Task: estimate the PBEsol result for P6 Sc5 Zr1(010) surface in C2/m (11.1 Å film).
Answer: density of states within about 0.2 eV of the Fermi level 0.253 states/eV per atom

Q: What does PBEsol give for a neutral missing nickel atom (VNi) (site 4 of 4) in Ni7 Pd3 in C2/m (30-atom cell) (remark: doubtful: the k-mesh, or the interpolation on it, may be too coarse)?
A: The net spin moment of the cell is 16.78 μB.

Task: estimate the HSE06 result for Al4 Co1 Cu3 in P4/mmm.
Answer: density of states within about 0.2 eV of the Fermi level 0.139 states/eV per atom, spin polarisation near the Fermi level 2.59 % and largest spin moment on one atom 1.107 μB

Q: What does r²SCAN give for Co4 Ir4 Rh1 Ti3 in P2/m (remark: doubtful: two programs disagree under PBEsol)?
A: The density of states within about 0.4 eV of the Fermi level is 0.706 states/eV per atom, the spin polarisation near the Fermi level is -34.08 % and the largest spin moment on one atom is 1.842 μB.

Q: What does BEEF-vdW give for neutral antisite gold on the niobium sublattice (AuNb) in Au1 Nb1 Ti1 in P4/nmm (24-atom cell, from the pure elements) (remark: doubtful: it includes the strain energy of another functional's geometry)?
A: The formation energy is -0.05 eV.

Task: estimate the HSE06 result for a neutral Cr vacancy (site 1 of 3) in Ta3VCr7Al in P3m1 (36-atom cell, from the pure elements) (remark: doubtful: it includes the strain energy of another functional's geometry).
Answer: formation energy 1.94 eV

Q: What does PET-OMAD-S (machine-learned potential) give for Sn2GeTeSe3 in Cm?
A: The transverse speed of sound in a polycrystal is 1.705 km/s and the elastic Debye temperature is 191.8 K.

Q: What does PBEsol give for a neutral missing cesium atom (VCs) in Cr1 Cs1 Se2 in R-3m (52-atom cell, from the pure elements)?
A: The formation energy is 1.36 eV.

Task: estimate the optPBE-vdW result for Ca2 Ru1 Si2(001) surface in C2/m (8.8 Å film) (remark: doubtful: it includes the strain energy of another functional's geometry).
Answer: surface energy 0.98 J/m2

Task: estimate the PBEsol result for As2 Hg1 K2 Na2(11-20) surface in R-3m (13.3 Å film).
Answer: electron affinity 2.74 eV

Task: estimate the r²SCAN result for Mn substituting for V in ZnV2O4 in I41/amd (1 in 8) (remark: doubtful: the run may have ended in a false, metastable or unconverged electronic or spin state).
Answer: density of states within about 0.4 eV of the Fermi level 0.319 states/eV per atom

Task: estimate the HSE06 result for magnesium at the sodium position (MgNa) in cubic NaO3Cl (1 in 8).
Answer: theoretical widest gap near the Fermi level 5.365 eV, theoretical gap between filled and empty levels 0.441 eV, net spin moment of the cell 1 μB and largest spin moment on one atom 0.081 μB

Q: What does HSE06 give for Ge substituting for Sn in stannite Cu2CdSnSe4 in I-42m (1 in 4) (remark: doubtful)?
A: The theoretical widest gap near the Fermi level is 0.665 eV.
As measured, undoped Cu2CdSnSe4 (stannite, I-42m) has a band gap of 0.94 eV (direct).

Task: estimate the r²SCAN+rVV10 result for a neutral Ag vacancy in Rb2AgCoCl6 in Fm-3m (40-atom cell, from the pure elements) (remark: doubtful: the run may have ended in a false, metastable or unconverged electronic or spin state).
Answer: formation energy 2.13 eV

Task: estimate the MS0 result for tantalum at the niobium position (TaNb) (site 1 of 2) in Hf1 N2 Nb1 in P-6m2 (1 in 12).
Answer: density of states within about 0.4 eV of the Fermi level 0.286 states/eV per atom

Task: estimate the vdW-DF-C09 result for La2 Sr1(10-11) surface in P-3m1 (9.3 Å film).
Answer: work function 1.75 eV